Simulation summary

Calculations on TiCu (space group No. 123) with DFT (PBE) yield a density of states within about 0.2 eV of the Fermi energy of 1.051 states/eV per atom and a Fermi-surface average of vF of 4.221 10⁵ m/s.

With DFT-LDA, we obtain for a Ga-for-Sn substitution (Ga(Sn)) (next to 1 Ge and 3 Sn) in ordered Ge0.25Sn0.75 (space group No. 10) (8.33% Ga) a density of states within about 0.4 eV of the Fermi energy of 0.188 states/eV per atom.